First-principles data

formula & method & remark & 0 K dissociation energy [eV] \\
\hline
the gas-phase dissociation TiCl3(NCO)⁺ → TiCl2(NCO)⁺ + Cl & ωB97M-V//ωB97X-D3(BJ) & not checked against measurements & 1.63 \\